DFT (PBEsol) run on tetragonal Pt6AgIn (P4/mmm, no. 123), (110) biaxial strain, ε = -1% finished: mean atomic volume = 15.5 A^3/atom
DFT (PBE) run on rhombohedral CsLuS2 (R-3m, no. 166) finished: mean atomic volume = 28.3 A^3/atom